Simulation summary

Calculations on Fe on Ga's site next to interstitial N in wurtzite GaN (P63mc) (charge +2, spin 2, about C1 symmetry) with PBEsol on HSE06 geometries (remark: may be spin-contaminated) yield a spin population summed over all Fe atoms of 3.25 electrons, a spin population summed over all Ga atoms of 0.12 electrons and a spin population summed over all N atoms of 0.63 electrons.